DFT results

Measurements on PdTe2 (Cd(OH)2 (C6) type, P-3m1) find a density of 8.3 g/cm³ (single crystal, X-ray density). Within r2SCAN+rVV10, 1T-palladium ditelluride (ISPIN = 1) is found to have a ρ of 8.16 g/cm^3, an atomization energy per atom of 3.47 eV/atom and a Fermi-level density of states of 0.474 per eV per atom.